Simulation summary

Compound & Symmetry & System & Method & Conduction band minimum below the vacuum level [eV] \\
\hline
Ba$_{2}$Cu$_{2}$CoO$_{2}$S$_{2}$ & I4/mmm & (101) face, outermost layer half a layer of Ba, subsurface O, from the bulk band edges & DFT-HSE06 & 0.22 \\